Calculated properties

## trigonal NaYCu2Sb2 (space group P-3m1, trigonal)
r²SCAN results
mean Bader basin volume (Na): 10.2 Å³
mean Bader basin volume (Y): 16.0 Å³
mean Bader basin volume (Cu): 19.0 Å³
mean Bader basin volume (Sb): 37.0 Å³